Simulation summary

At the PBEsol level, an InPt2Y(010) slab in #11 (8.7-Å-thick slab) shows a surface energy of 1.45 J/m².
According to PET-OMAD-S (machine-learned potential), ordered Sn0.6Si0.4 in #74 has a volume of 28.1 Å³ per atom.
According to PBEsol, the neutral point defect V_Ca (next to 1 Ca, 3 La and 12 Ni) in Ca3LaNi8 in #160 (36-atom host supercell) has a density of states within about 0.4 eV of the Fermi level of 0.818 states/eV per atom.
According to HISS, the point defect Zn_Cu in AuCuPt2 in #194 (x_Zn = 12.5%) has a density of states within about 0.4 eV of the Fermi level of 0.314 states/eV per atom.
At the r²SCAN level, a BiInS2(100) slab in #11 (12.5-Å-thick slab) shows a surface energy of 0.26 J/m².
At the PET-OMat-S+D3(BJ) (machine-learned potential) level, a two-dimensional (2D) nanosheet of BiSb3Se4Te2 in #8 (N = 3 layers) shows a cleavage energy of 0.38 J/m².
According to PBEsol, vanadium substituting for Mo (4-fold site) in CoMoRuSi3 in #160 (1 out of 6) has a substitution energy of -0.54 eV.
According to r²SCAN, the neutral point defect Co_Ni (site 1 of 2) in Co5GaNi2 in #38 (32-atom simulation cell, with respect to the elemental phases) has a defect formation energy of 0.18 eV.